At the DFT (PBEsol) level, the band of the N-H stretch of hydrogen-bonded NH bonded to two Si (one mode per cell) at the reacting site after the step N-H* + HfI4 → N-HfI3* + HI on NH2/NH-terminated β-Si3N4(0001) (6.0 NH2 nm⁻², 6.0 NH nm⁻²) (simulation cell of 1.5 nm²) (remark: not checked against measurements; the product may have lower forms; rough, from few k-points) shows an absolute IR intensity A per cell (E ∥ surface, both directions summed) of 1700 km/mol.
At the DFT (PBEsol) level, the band of the O-H stretch of OH bonded to Ga (one mode per cell) at the reacting site before the step O-H* + Si(OEt)4 → O-Si(OEt)3* + EtOH on amorphous InGaZnO4 with a surface OH density of 6.9 nm⁻² (simulation cell of 1.2 nm²) (remark: not checked against measurements; one small patch, and a learned potential made the glass) shows an infrared intensity I⊥ (per cell, field perpendicular to the surface plane) of 14 km/mol.
At the rev-vdW-DF2 level, the band of the bend of OH bonded to Si (mixed with the motion of the slab's own bonds; the 3rd highest in wavenumber of 3 such; one mode per cell) at the reacting site before the step O-H* + O-Hf(OH)3* → (O)2Hf(OH)2* + H2O (earlier: HfCl4 binds at O-H and loses Cl as HCl, then H2O replaces the grafted group's Cl with OH, releasing HCl (three times)) on amorphous SiO2 with a surface OH density of 4.1 nm⁻² (simulation cell of 1.5 nm²) (remark: not checked against measurements; one small patch, and a learned potential made the glass) shows an infrared intensity I⊥ (per cell, field perpendicular to the surface plane) of 51 km/mol.
According to rev-vdW-DF2, the band of the wag of NH2 bonded to Si (4 modes per cell) on Si(100)-(2×1) with coadsorbed NH2 and H (one pair per dimer, all NH2 along one edge of the dimer row) (simulation cell of 1.2 nm²) (remark: not checked against measurements) has an infrared intensity I⊥ (per cell, field perpendicular to the surface plane) of 190 km/mol.
According to DFT (PBEsol), the band of the Al-C stretch of CH3 bonded to Al (mixed with the rock of CH3 bonded to Al; one mode per cell) at the reacting site before the step Cl* + AlMe2* → AlMe2Cl (earlier: AlMe2Cl monomer dissociates at its bond to Cl) on bare Ir(111) (1.0 nm² cell) (remark: not checked against measurements) has an infrared intensity I⊥ (per cell, field perpendicular to the surface plane) of 5.3 km/mol.
According to DFT (PBEsol), the band of the antisymmetric C-H stretch of CH3 bonded to Si (6 modes per cell) at the reacting site before the step O-SiMe3* + AlMe3 → O-AlMe2* + SiMe4 (earlier: SiMe3(NMe2) binds at O-H and loses NMe2 as HNMe2) on hydroxylated α-Al2O3(0001) (15.3 bridging OH/nm²) (simulation cell of 1.4 nm²) (remark: not checked against measurements; rough, from few k-points) has an absolute IR intensity A per cell (E ∥ surface, both directions summed) of 54 km/mol.
According to DFT (PBEsol), the band of the C-H stretch of CH2 bonded to C and two Ru (the lower in wavenumber of 2 such; 2 modes per cell) at the reacting site after the step Et* → CH2=CH2* + H* (earlier: Et is adsorbed alone) on bare Ru(0001) (1.0 nm² cell) (remark: not checked against measurements; the product may have lower forms) has an infrared intensity I⊥ (per cell, field perpendicular to the surface plane) of 0.3 km/mol.
At the r2SCAN+rVV10 level, the band of the umbrella of CH3 bonded to C (one mode per cell) at the reacting site after the step EtSH → SEt* + H* (EtSH dissociates at a bond to H) on bare (111)-oriented Cu (simulation cell of 0.9 nm²) (remark: not checked against measurements; the product may have lower forms) shows an infrared intensity I⊥ (per cell, field perpendicular to the surface plane) of 0.0 km/mol.
At the rev-vdW-DF2 level, the band of the Mo-O stretch of O bonded to Mo (one mode per cell) at the reacting site after the step MoO2Cl2 → MoO2Cl* + Cl* on p(2×2) buckled-dimer reconstruction of clean Ge(100) (simulation cell of 1.3 nm²) (remark: not checked against measurements; the product may have lower forms) shows an infrared intensity I⊥ (per cell, field perpendicular to the surface plane) of 0.6 km/mol.
According to DFT (PBEsol), the band of the bend of CH bonded to two C and Ru (the 5th highest in wavenumber of 6 such; 2 modes per cell) at the reacting site after the step O-H* + RuCp2 → O-Ru(C5H5)* + CpH on hydroxylated (-111) surface of monoclinic HfO2 with 2.3 terminal OH/nm² and 2.3 bridging OH/nm² (simulation cell of 1.3 nm²) (remark: not checked against measurements; the product may have lower forms) has an infrared intensity I⊥ (per cell, field perpendicular to the surface plane) of 2.4 km/mol.